1. c-[C(CH3)(O)CHCCHCH]* + O* → c-[C(CH3)(O)CHCCCH]* + OH* on Rh(100): rev-vdW-DF2 r(C···H) of the scissile bond in the transition structure 1.38 angstrom, H–O distance in the transition state, forming bond 1.38 angstrom, abs(ν_imag) at the TS, rigid slab 1579 cm⁻¹, q_ads(TS), net Bader charge -1.43 e, ZPVE correction to the forward barrier height -0.11 eV
2. reaction Ru(cymene)(chd)* + O* → Ru(cyclo[C(CH(CH3)2)CHCHC(CH2)CHCH])(chd)* + OH* on Ru(0001) precovered with 7.5 O per nm², 1.59 nm² cell, chd: 1,3-cyclohexadiene, cymene: p-cymene: rev-vdW-DF2 r(C···H) of the scissile bond in the transition structure 1.36 angstrom, H–O distance in the transition state, forming bond 1.29 angstrom, abs(ν_imag) at the TS, rigid slab 1478 cm⁻¹, q_ads(TS), net Bader charge -0.25 e, ZPVE correction to the forward barrier height -0.16 eV